Simulation summary

compound  symmetry  system  functional  work function [eV]
intermetallic MnAu$_{2}$(001) surface  No. 139  t$_{film}$ = 17.2 Å  PBEsol  4.97